DFT results

At the LAK ΔSCF on r2SCAN geometries level, a Zn atom (neighbours O at 1.90, 1.96 and 1.98 Å; nearest metal Zn at 3.14 Å; 2.8 Å from the defect) at interstitial H (charge +1; as a hydroxyl; nearest metals Zn at 2.3 Å, Ga at 2.4 Å, Zn at 2.8 Å, In at 3.0 Å and Ga at 3.1 Å) in amorphous InGaZnO4 (a-InGaZnO4) (remark: not checked against measurements; a learned potential made the glass; the structure isn't a minimum in HSE06; includes a lasting rearrangement of the glass; without the cell's charged background, about 0.2 eV higher per unit of positive charge) shows a ΔBE(Zn 2p) relative to the Zn mean in the defect-free film of 0.63 eV. At the HSE06 ΔSCF on r2SCAN geometries level, a Zn atom (neighbours O at 1.94, 1.99 and 2.01 Å; H at 1.67 Å; nearest metal Zn at 2.76 Å; 1.67 Å from the defect) at interstitial H (charge -1; as H on metal; nearest metals Zn at 1.7 Å, Zn at 1.7 Å, In at 2.8 Å, Ga at 3.0 Å and Zn at 3.4 Å) in a-InGaZnO (In:Ga:Zn = 1:1:4) (remark: not checked against measurements; a learned potential made the glass; usually not the lowest form at this charge; without the cell's charged background, about 0.2 eV higher per unit of positive charge) shows a ΔBE(Zn 2p) relative to the Zn mean in the defect-free film of 0.01 eV. At the LAK ΔSCF on r2SCAN geometries level, a Zn atom (neighbours O at 1.94, 1.95 and 1.96 Å; H at 1.69 Å; nearest metal In at 2.90 Å; 1.69 Å from the defect) at an O vacancy holding one H (charge +1; as H on metal; the missing O was bonded to 3 In and 1 Zn; nearest metals Zn at 1.8 Å, In at 2.2 Å, In at 2.4 Å, In at 2.6 Å and In at 3.2 Å) in a-InGaZnO (In:Ga:Zn = 2:1:2) (remark: not checked against measurements; a learned potential made the glass; without the cell's charged background, about 0.2 eV higher per unit of positive charge) shows a ΔBE(Zn 2p) relative to the Zn mean in the defect-free film of 0.02 eV. According to r2SCAN ΔSCF, a Zn atom (neighbours O at 2.01, 2.03, 2.12 and 2.25 Å; H at 1.71 Å; nearest metal Zn at 2.88 Å; 1.71 Å from the defect) at an O vacancy holding two H (charge 0; as two H on metals; the missing O was bonded to 2 In and 2 Zn; nearest metals In at 2.1 Å, Zn at 2.2 Å, Zn at 2.3 Å, In at 2.3 Å and Zn at 3.3 Å) in non-crystalline In-Zn oxide of metal composition In:Zn = 2:1 (remark: not checked against measurements; a learned potential made the glass) has a ΔBE(Zn 2p) relative to the Zn mean in the defect-free film of 0.03 eV. According to LAK ΔSCF on r2SCAN geometries, a Zn atom (with a share of the trapped electrons; neighbours O at 1.95, 2.06 and 2.08 Å; nearest metal Zn at 2.41 Å; 2.5 Å from the defect) at interstitial H (charge -1; as a hydroxyl; nearest metals Ga at 2.5 Å, Ga at 2.5 Å, Zn at 2.5 Å, Zn at 2.6 Å and Zn at 2.8 Å) in non-crystalline Ga-Zn oxide of metal composition Ga:Zn = 1:1 (remark: not checked against measurements; a learned potential made the glass; metals trap two of the electrons, and in HSE06 such forms are almost never as stable as charge +1; without the cell's charged background, about 0.2 eV higher per unit of positive charge) has a ΔBE(Zn 2p) relative to the Zn mean in the defect-free film of -0.65 eV. According to LAK ΔSCF on r2SCAN geometries, a Zn atom (neighbours O at 1.84, 1.91 and 1.95 Å; nearest metal Zn at 2.90 Å; 2.45 Å from the defect) at an O vacancy (charge +2; the missing O was bonded to 1 In, 1 Ga and 1 Zn; nearest metals Ga at 2.3 Å, Zn at 2.4 Å, In at 2.5 Å, Ga at 2.7 Å and Zn at 3.2 Å) in a-InGaZnO (In:Ga:Zn = 1:3:6) (remark: not checked against measurements; a learned potential made the glass; without the cell's charged background, about 0.2 eV higher per unit of positive charge) has a ΔBE(Zn 2p) relative to the Zn mean in the defect-free film of 0.67 eV. At the LAK ΔSCF on r2SCAN geometries level, a Zn atom (neighbours O at 1.97, 1.99 and 2.03 Å; H at 1.59 Å; nearest metal Zn at 2.75 Å; 1.59 Å from the defect) at an O vacancy holding one H (charge -1; as H on metal; the missing O was bonded to 1 In and 3 Zn; nearest metals Zn at 1.5 Å, Zn at 1.7 Å, Zn at 1.8 Å, Zn at 2.6 Å and Zn at 2.9 Å) in non-crystalline In-Zn oxide of metal composition In:Zn = 1:3 (remark: not checked against measurements; a learned potential made the glass; metals trap two of the electrons, and in HSE06 such forms are almost never as stable as charge +1; without the cell's charged background, about 0.2 eV higher per unit of positive charge) shows a ΔBE(Zn 2p) relative to the Zn mean in the defect-free film of -0.12 eV. According to HSE06 ΔSCF on r2SCAN geometries, a Zn atom (neighbours O at 1.93, 1.94 and 2.04 Å; H at 1.64 Å; nearest metal In at 2.75 Å; 1.64 Å from the defect) at an O vacancy holding one H (charge -1; as H on metal; the missing O was bonded to 3 In and 1 Zn; nearest metals In at 1.9 Å, Zn at 2.3 Å, In at 2.3 Å, In at 2.5 Å and In at 3.7 Å) in a-InGaZnO (In:Ga:Zn = 5:1:3) (remark: not checked against measurements; a learned potential made the glass; it may ionize in a larger cell; metals trap two of the electrons, and in HSE06 such forms are almost never as stable as charge +1; without the cell's charged background, about 0.2 eV higher per unit of positive charge) has a ΔBE(Zn 2p) relative to the Zn mean in the defect-free film of -0.65 eV. According to HSE06 ΔSCF on r2SCAN geometries, the nearest metal to an H on metal at interstitial H (charge -1) in a-InGaZnO (In:Ga:Zn = 4:2:3) (remark: not checked against measurements; a learned potential made the glass; without the cell's charged background, about 0.2 eV higher per unit of positive charge; some sites include a lasting rearrangement of the glass; most sites probably have a lower form) has a min. ΔBE(Zn 2p) (7 Zn sites, vs. mean Zn BE of the defect-free film) of -0.41 eV, a Zn 2p core-level binding energy shift relative to the Zn average in the defect-free film (maximum over 7 sites where the atom is Zn) of 0.18 eV, a mean Zn 2p binding-energy shift of the 4 sites coordinated by 3 O and 1 H, referenced to the mean for Zn in the defect-free film of 0.06 eV and a mean Zn 2p binding-energy shift of the 3 sites coordinated by 4 O and 1 H, referenced to the mean for Zn in the defect-free film of -0.24 eV. According to HSE06 ΔSCF, a Zn atom (bonded to 4 O at 1.92 to 2.15 Å; 6.9 Å into the amorphous InGaZn4O7 from the interface) in a stack of amorphous Al2O3 on amorphous InGaZn4O7 (remark: atoms' shifts narrowly missed their lab check; one small model of the interface) has a Zn 2p binding energy shift relative to the average inside the amorphous InGaZn4O7 of -0.32 eV. At the HSE06 ΔSCF on r2SCAN geometries level, a Zn atom (neighbours O at 1.87, 2.06, 2.20 and 2.20 Å; H at 1.90 Å; nearest metal Ga at 2.85 Å; 1.9 Å from the defect) at an O vacancy holding two H (charge 0; as two H on metals; the missing O was bonded to 2 In and 2 Zn; nearest metals Zn at 2.0 Å, In at 2.1 Å, In at 2.2 Å, Zn at 2.5 Å and Zn at 3.4 Å) in amorphous In-Ga-Zn oxide (In:Ga:Zn = 2:1:1) (remark: not checked against measurements; a learned potential made the glass) shows a ΔBE(Zn 2p) relative to the Zn mean in the defect-free film of 0.55 eV. According to LAK ΔSCF on r2SCAN geometries, a Zn atom (neighbours O at 1.90, 1.96, 1.99 and 2.13 Å; nearest metal Ga at 2.72 Å; 2.5 Å from the defect) at interstitial H (charge +1; as a hydroxyl; nearest metals In at 2.5 Å, Zn at 2.5 Å, In at 2.7 Å, In at 2.7 Å and Zn at 2.7 Å) in amorphous In-Ga-Zn oxide (In:Ga:Zn = 1:1:2) (remark: not checked against measurements; a learned potential made the glass; without the cell's charged background, about 0.2 eV higher per unit of positive charge) has a ΔBE(Zn 2p) relative to the Zn mean in the defect-free film of 0.46 eV. At the LAK ΔSCF on r2SCAN geometries level, a Zn atom (with a share of the trapped electrons; neighbours O at 1.97, 1.97 and 2.17 Å; nearest metal Zn at 2.53 Å; 2.25 Å from the defect) at an O vacancy (charge 0; the missing O was bonded to 4 Zn; nearest metals Zn at 1.5 Å, Zn at 1.6 Å, Zn at 2.3 Å, Zn at 2.4 Å and Zn at 3.6 Å) in amorphous Ga-Zn oxide (Ga:Zn = 1:5) (remark: not checked against measurements; a learned potential made the glass) shows a ΔBE(Zn 2p) relative to the Zn mean in the defect-free film of 0.14 eV. According to r2SCAN ΔSCF, a Zn atom (neighbours O at 1.96, 2.02 and 2.03 Å; H at 1.66 Å; nearest metal Zn at 2.83 Å; 1.66 Å from the defect) at an O vacancy holding one H (charge +1; as H on metal; the missing O was bonded to 4 Zn; nearest metals Zn at 2.0 Å, Zn at 2.1 Å, Zn at 2.2 Å, Zn at 2.6 Å and Zn at 3.6 Å) in non-crystalline In-Zn oxide of metal composition In:Zn = 1:5 (remark: not checked against measurements; a learned potential made the glass; includes a lasting rearrangement of the glass; without the cell's charged background, about 0.2 eV higher per unit of positive charge) has a ΔBE(Zn 2p) relative to the Zn mean in the defect-free film of 0.30 eV. At the HSE06 ΔSCF on r2SCAN geometries level, an antimony-on-zinc substitution in wurtzite OZn (charge +1, atom: Zn with 4 O at 1.95 to 2.08 Å, 3.5 Å from the defect) (remark: such values missed their lab check, which had only other elements) shows a Zn 2p binding energy shift with respect to the pristine bulk of 0.69 eV.